compound & case & functional & remark & result \\
\hline
tetragonal P4mm BaTiO₃(001) ferroelectric capacitor with Pt(001) electrodes under short-circuit boundary conditions & 17 cation planes thick, ending in TiO2, fcc Pt strained to fit the film, abrupt single-domain model, with Hf in place of all the outermost cations at its top interface, polarized toward the top interface, reached by spontaneous reversal from the opposite polarity & TASK on r2SCAN+rVV10 geometries & not checked against measurements & out-of-plane electric field in the film (negative if it opposes the polarization) 0.7 MV/cm \\
a shorted capacitor of polar (Pca21) Hf0.5Zr0.5O2 (001) between Mo(110) electrodes & 8 cation planes thick, ordered alloy, bcc Mo strained to fit the film, abrupt single-domain model, polarization counted from cubic fluorite, with Zn in place of all the outermost cations and 1 O removed for each outermost cation at its top interface, polarized toward the top interface & LDA on r2SCAN+rVV10 geometries & not checked against measurements; the film became distorted at an interface & out-of-plane electric field in the film (negative if it opposes the polarization) 0.3 MV/cm \\
(0001)-oriented wurtzite Al₀.₆₇Sc₀.₃₃N between short-circuited titanium-terminated TiN(111) electrodes & 8 cation planes thick, ordered alloy with zigzag chains of the rarer cation, rock-salt TiN strained to fit the film, single domain, with Al in place of the metal of the electrode's first plane at its top interface, polarized away from the top interface & RPBE on r2SCAN+rVV10 geometries & not checked against measurements; the electrode is strained by up to 5.6%; an interface reacted & out-of-plane electric field in the film (negative if it opposes the polarization) 6.2 MV/cm \\
w-Al₀.₆₇Sc₀.₃₃N(0001) capacitor (Mo(110) electrodes, shorted, V = 0) & 8 cation planes thick, ordered alloy with zigzag chains of the rarer cation, bcc Mo strained to fit the film, abrupt single-domain model, with Al in place of all the outermost cations at its top interface, polarized toward the top interface & r2SCAN+rVV10 & not checked against measurements & out-of-plane electric field in the film (negative if it opposes the polarization) 2.5 MV/cm \\
TiN/o-Hf₀.₅Zr₀.₅O₂/TiN stack in short circuit ((001)-oriented Pca2_1 film, Ti-terminated (111) electrodes) & 8 cation planes thick, ordered alloy, at +1% biaxial strain, rock-salt TiN strained to fit the film, abrupt single-domain model, polarization counted from cubic fluorite & RPBE on r2SCAN+rVV10 geometries & not checked against measurements & out-of-plane electric field in the film (negative if it opposes the polarization) -0.4 MV/cm \\
w-Al₀.₈₆B₀.₁₄N(0001) capacitor (Al(111) electrodes, shorted, V = 0) & 8 cation layers, ordered zigzag chains of the minority cation, mismatch taken up by straining the fcc Al, abrupt interfaces, no domain walls & r2SCAN+rVV10 & not checked against measurements; the electrode is strained by up to 5.2%; an electrode reconstructed & out-of-plane electric field in the film (negative if it opposes the polarization) 0.2 MV/cm \\
a shorted capacitor of wurtzite AlN (0001) between Ti-ended TiN(111) electrodes & 8 cation planes thick, rock-salt TiN strained to fit the film, abrupt single-domain model, with 1/3 N removed for each outermost cation at its top interface, polarized away from the top interface & LDA on r2SCAN+rVV10 geometries & not checked against measurements & out-of-plane electric field in the film (negative if it opposes the polarization) 7.0 MV/cm \\
short-circuited Pt(110)/Hf₀.₅Zr₀.₅O₂(100)/Pt(110) capacitor with a tetragonal (P42/nmc) film & 8 cation planes thick, ordered alloy, clamped to the polar phase's lattice, pseudocubic indices, fourfold axis in the plane along the polar phase's long axis, fcc Pt strained to fit the film, abrupt single-domain model & r2SCAN+rVV10 & not checked against measurements; the electrode is strained by up to 5.7%; an electrode reconstructed & out-of-plane electric field in the film (magnitude) 0.2 MV/cm \\
slab of hexagonal wurtzite Al₀.₆₇Sc₀.₃₃N(0001) in contact on both sides with the (0001) surface of short-circuited ruthenium electrodes & 8 cation planes thick, ordered alloy with zigzag chains of the rarer cation, hcp Ru strained to fit the film, abrupt single-domain model, with 1 N added for each outermost cation at its top interface, polarized toward the top interface & r2SCAN+rVV10 & not checked against measurements & out-of-plane electric field in the film (negative if it opposes the polarization) 2.5 MV/cm \\
shorted capacitor of tetragonal (P4mm) BaTiO3 (001) on SrO-ended SrRuO3(001) and under TiN(001) & 17 cation planes thick, ending in TiO2, cubic perovskite SrRuO3 and rock-salt TiN strained to fit the film, abrupt single-domain model, polarized away from the top interface & TASK on r2SCAN+rVV10 geometries & not checked against measurements; the top electrode is strained by up to 6.1%; sensitive to the k-mesh; sensitive to spin; a band edge is near the Fermi level in r2SCAN+rVV10, so carriers may spill into the film & out-of-plane electric field in the film (negative if it opposes the polarization) 0.1 MV/cm \\
polar o-phase (Pca21) HfO₂ (001) layer between two grounded Si-terminated CoSi₂ (001) contacts & 8 cation layers thick, fluorite-type CoSi₂ strained to match the film, abrupt interfaces, single domain, polarization relative to cubic fluorite & self-consistent HSE06 on r2SCAN+rVV10 geometries & not checked against measurements; the electrode is strained by up to 5.6%; a hybrid is unreliable in the metal & out-of-plane electric field in the film (negative if it opposes the polarization) -0.1 MV/cm \\
capacitor stack at 0 V (film: wurtzite Al₀.₈₆B₀.₁₄N (0001), both electrodes: N-terminated MoN (0001)) & single-domain ordered alloy film of 8 cation planes, less abundant cation in zigzag chains, atomically sharp contacts to NiAs-type MoN strained to the film & PBEsol on r2SCAN+rVV10 geometries & not checked against measurements; the electrode is strained by up to 6.4%; an electrode reconstructed; sensitive to spin & out-of-plane electric field in the film (negative if it opposes the polarization) -7.9 MV/cm \\
tetragonal P4mm PbZr₀.₅Ti₀.₅O₃(001) ferroelectric capacitor with Ir(001) electrodes under short-circuit boundary conditions & 16 cation planes thick, ending in (Zr,Ti)O2 below and PbO above, ordered alloy, fcc Ir strained to fit the film, abrupt single-domain model, polarized away from the top interface & RPBE on r2SCAN+rVV10 geometries & not checked against measurements; a band edge is near the Fermi level in r2SCAN+rVV10, so carriers may spill into the film & out-of-plane electric field in the film (negative if it opposes the polarization) -3.8 MV/cm \\